First-principles data

Compound; Symmetry; System; Method; Lateral strain normal to both the tensile axis and [2-1-10] at 1% elongation [%]; Lateral strain normal to both the tensile axis and [2-1-10] at 2.5% elongation [%]; Lateral strain normal to both the tensile axis and [2-1-10] at 5% elongation [%]; Lateral strain normal to both the tensile axis and [2-1-10] at 7.5% elongation [%]; Lateral strain normal to both the tensile axis and [2-1-10] at 10% elongation [%]; Lateral strain normal to both the tensile axis and [2-1-10] at 12.5% elongation [%]
ruthenium; P6_3/mmc, no. 194; ordered alloy with Cr substituting for 1 of 16 Ru atoms, charge-neutral Ru15Cr cell with P-6m2 symmetry, under [0001] uniaxial tensile stress, remaining stresses zero; r²SCAN; -0.2; -0.5; -0.9; -1.2; -1.6; -2.0